DFT results

| crystal | case | functional | ¹⁷O A$_{iso}$ [MHz] | anisotropic part b of the ¹⁷O hyperfine interaction (A∥ = a$_{iso}$ + 2b) [MHz] | ¹⁷O quadrupole coupling constant [MHz] | EFG asymmetry parameter η | atomic spin population (Voronoi partitioning) [electrons] | p-orbital spin population in the atom's PAW sphere [electrons] |
|---|---|---|---|---|---|---|---|---|
| m-HfO$_2$ | W on the Hf site next to Si on the Hf site, charge 0, spin 1, about C1 symmetry, nucleus: O with 1 W at 2.03 Å and 2 Hf at 2.05 to 2.14 Å, 2.03 Å from the atom with the most spin | HSE06 hybrid DFT | -1.87 | -2.56 | 2.23 | 0.66 | 0.044 | 0.009 |